Computed values

compound	space group	system	method	remark	result
bare Cu(111)	-	band of the C-C stretch of CH bonded to two C and Ru (the higher in wavenumber of 2 such; 2 modes per cell) at the reacting site after the step RuCp2 → Ru(C5H5)* + C5H5*, 0.9 nm² cell	r2SCAN+rVV10	not checked against measurements; the product may have lower forms	infrared band strength per cell for out-of-plane polarisation 0.0 km/mol
a free-standing (110) film of 10 cation layers cut from rock salt (Fm-3m) GaN	-	2×2 cell, with 5 H2O taken up on each face per 50 Å² cell	LDA on r2SCAN+rVV10 geometries	the same calculation in r2SCAN+rVV10 missed its lab check; the bare film is only metastable	ΔE_ads per H2O vs. the bare slab (exothermic if negative) -3.001 eV
wurtzite beryllia	-	W in an interstitial position (W_i), lowest-energy state along the hop path	PBEsol	a rival form or path lies close; not checked against measurements	V_rel (q = +2, EF = VBM) 22.1 Å³; relaxation volume in charge state +2 with the Fermi level at the conduction band minimum 37.5 Å³
Al$_{7}$BN$_{8}$	Cm	substitutional Bi impurity at the Al site, ordered alloy, Wyckoff position 4b, coordinated by 4 N at an average distance of 1.88 Å	HSE06	spin-orbit coupling matters here, and is left out; the host's gap may be too narrow	double donor level (2+/1+) above Ev 1.72 eV; double donor level (2+/1+) below Ec 3.33 eV; donor level (1+/0) above Ev 1.99 eV; donor level (1+/0) below Ec 3.05 eV